Q: What does PBEsol ΔSCF on r2SCAN geometries give for Ta on W's site in 2H-WSe2 (P63/mmc) (2H polytype, at the measured lattice, charge -1, atom: W with 6 Se at 2.52 to 2.53 Å, 3.3 Å from the defect) (remark: such values missed their lab check, which had only other elements)?
A: The core-level W 4f binding-energy shift (relative to the perfect crystal) is -0.43 eV.

Q: What does HSE06 ΔSCF on r2SCAN geometries give for W on In's site next to interstitial O in bixbyite In2O3 (Ia-3) (charge +1, on the In site with 6 O at 2.13 to 2.23 Å, atom: W with 7 O at 1.84 to 2.30 Å, part of the defect) (remark: such values missed their lab check, which had only other elements)?
A: The core-level W 4f binding-energy shift (relative to W on In's site at charge +3) is -0.94 eV.

Q: What does PBEsol ΔSCF on r2SCAN geometries give for the tungsten–oxygen complex (W_Hf–Oᵢ) in HZO (HfZrO₄) (Pc) (polar orthorhombic phase, Hf and Zr in alternate (001) planes, charge +2, on the O site with 2 Zr at 2.04 to 2.16 Å and 1 Hf at 2.13 Å, atom: W with 7 O at 1.86 to 2.14 Å, part of the defect) (remark: such values missed their lab check, which had only other elements)?
A: The core-level W 4f binding-energy shift (relative to W on Hf's site at charge +2) is -0.08 eV.

Q: What does PBEsol ΔSCF on r2SCAN geometries give for interstitial W in 4H-SiC (P63mc) (4H polytype, charge +2, atom: W with 6 C at 2.09 to 2.42 Å and 6 Si at 2.24 to 2.66 Å, part of the defect) (remark: such values missed their lab check, which had only other elements)?
A: The core-level W 4f binding-energy shift (relative to interstitial W at charge 0) is 1.97 eV.